Simulation summary

Q: What does r²SCAN give for the C self-interstitial in 3C-carborundum (3C polytype, charge +2, D2d symmetry, local vibrational mode: the highest of 2, mainly a stretch of C-C)?
A: The fraction of the mode's kinetic energy localized on the defect's C atom is 0.50, the fraction of the mode's kinetic energy on one C atom 1.26 Å from the defect C atom is 0.50 and the displacement angle θ relative to ⟨100⟩ (defect C) is 1 deg.

Q: What does r²SCAN give for C on O's site next to Ta on Hf's site in HfZrO4 (Pc) (polar orthorhombic phase, Hf and Zr in alternate (001) planes, charge -3, at a 4-fold site of O, C1 symmetry, local vibrational mode: the only one)?
A: The fraction of the mode's kinetic energy localized on the defect's C atom is 0.84.

Task: estimate the r²SCAN result for a Cl–N defect pair (Cl_{Se}–N_{Se}) in zinc(II) selenide (ZnSe) (charge 0, Cs symmetry, local vibrational mode: the 2nd highest of 4).
Answer: fraction of the mode's kinetic energy localized on the defect's N atom 0.92, fraction of the mode's kinetic energy on a Zn atom 1.97 Å from the defect's N atom (larger fraction of 2 such atoms) 0.04, kinetic energy fraction of the mode localized on the smaller contributor of the 2 Zn neighbors at 1.97 Å from the defect N 0.04 and displacement angle θ relative to ⟨110⟩ (defect N) 1 deg

Q: What does r²SCAN give for a N–Ti defect pair (N_{O}–Ti_{Zr}) in monoclinic zirconium oxide (charge +3, at a 3-fold site of O, C1 symmetry, local vibrational mode: the only one)?
A: The fraction of the mode's kinetic energy localized on the defect's N atom is 0.56, the fraction of the mode's kinetic energy on one O atom 1.43 Å from the defect N atom is 0.26 and the fraction of the mode's kinetic energy on one O atom 1.45 Å from the defect N atom is 0.16.

Task: estimate the r²SCAN result for a Mg–O defect pair (Mg_{Ga}–O_{P}) in gallium(III) phosphide (GaP) (charge 0, C3v symmetry, local vibrational mode: the 2nd highest of 2, 2-fold degenerate, in a phonon gap) (remark: the cell may be too small).
Answer: fraction of the mode's kinetic energy localized on the defect's O atom 0.59 and fraction of the mode's kinetic energy localized on the defect's Mg atom 0.02

Task: estimate the r²SCAN result for P on Ge's site next to Y on Ge's site in alpha-quartz GeO2 (P3121) (charge 0, C1 symmetry, local vibrational mode: the 8th highest of 9, mostly of atoms other than the defect's P, in a phonon gap).
Answer: fraction of the mode's kinetic energy on one O atom 1.49 Å from the defect P atom 0.42, kinetic energy distribution (KED) fraction for the more strongly contributing of 2 O atoms located 1.56 Å from the defect P 0.14, KE(O)/KE(mode) for O at 1.56 Å from defect P (lower ratio of 2 such atoms) 0.11, fraction of the mode's kinetic energy localized on the defect's P atom 0.08, fraction of the mode's kinetic energy on one O atom 1.54 Å from the defect P atom 0.06 and kinetic energy fraction of the mode localized on an Y atom near the defect 0.05

Q: What does r²SCAN give for Nb on W's site next to O on Se's site in 2H-WSe2 (P63/mmc) (2H polytype, at the measured lattice, charge -1, Cs symmetry, local vibrational mode: the 3rd highest of 5)?
A: The fraction of the mode's kinetic energy localized on the defect's O atom is 0.93, the kinetic energy distribution (KED) fraction for one niobium atom 2.11 Å from the defect's oxygen is 0.06 and the vibration angle of the defect's O atom with respect to the c-axis is 79 deg.

Q: What does r²SCAN give for an In–Li defect pair (In_{Ge}–Liᵢ) in germanium (Ge) (at the measured lattice, charge 0, C3v symmetry, local vibrational mode: the 2nd highest of 2, 2-fold degenerate)?
A: The fraction of the mode's kinetic energy localized on the defect's Li atom is 0.73, the kinetic energy distribution (KED) fraction for one germanium atom 2.56 Å from the defect's lithium is 0.06, the fraction of the mode's kinetic energy on a Ge atom 2.57 Å from the defect's Li atom (larger fraction of 2 such atoms) is 0.06 and the kinetic energy fraction of the mode localized on the smaller contributor of the 2 Ge neighbors at 2.57 Å from the defect Li is 0.06.